Within r²SCAN+rVV10, the band of the antisymmetric C-H stretch of CH3 bonded to Si (4 modes per cell) at the reacting site before the step O-H* + SiMe3(NMe2) → O-SiMe3* + HNMe2 on TMS-functionalized SiO₂(101) (α-cristobalite, 2.4 OTMS and 2.4 OH per nm²) (cell covering 1.6 square nanometres) (remark: one of several forms of this termination) is found to have a mean bond length ⟨r⟩ of the stretching bonds of 1.094 angstrom and a Cartesian IFC between the bonded atoms in the bond direction of 30.2 eV/Å².